First-principles data

Q: What does DFT (r2SCAN) give for the neutral Sr_i defect in strontium aluminum arsenide SrAl2As2 (P6_3/mmc) (40-atom cell, from the pure elements) (remark: doubtful: it includes the strain energy of another functional's geometry)?
A: The defect formation energy is 0.80 eV.

Task: estimate the hybrid DFT (HSE06) result for the neutral Li_i defect in ordered Cs0.5Na0.5PbBr3 (R3) (30-atom cell, from the pure elements) (remark: doubtful: it includes the strain energy of another functional's geometry).
Answer: defect formation energy -0.48 eV